| compound | symmetry | system | theory | average volume per atom [Å^3/atom] |
|---|---|---|---|---|
| Sr3Sc2O6 | I4/mmm | -1.2% biaxial strain in the (001) plane | r2SCAN | 14.8 |
| Cd₃S₂Te | No. 36 | - | PET-OMAD-S (machine-learned potential) | 27.5 |